Calculated properties

Crystal & Case & Theory & Remark & Result \\
\hline
β-silicon nitride & B_Si–V_N pair, on the N site with 3 Si neighbours at a mean 1.73 Å, net spin 0 μB at charge +2 and 1 μB at charge +1 & HSE06 & one charge is never the lowest (negative U) & (2+/+) defect level above the top of the valence band 1.59 eV; (2+/+) defect level below the bottom of the conduction band 4.18 eV \\
β-Ga2O3 (C2/m) with Te on 4.17% of the Ga sites (1.6×10²¹ cm⁻³) & periodic array of neutral dopants, site beside 6 O, at the undoped r2SCAN lattice, site symmetry m, no spin-orbit coupling & r2SCAN & not checked against measurements; another form is close in energy, and other methods may prefer it & mean energy of the lowest minority-spin Te p level in the conduction band (above the valence band edge) 4.52 eV; bottom of the lowest minority-spin Te p level in the conduction band (above the valence band edge) 4.22 eV; top of the lowest minority-spin Te p level in the conduction band (above the valence band edge) 4.72 eV; filling of the lowest minority-spin Te p level in the conduction band 0.0 %; share on Te of the lowest minority-spin Te p level in the conduction band 44 % \\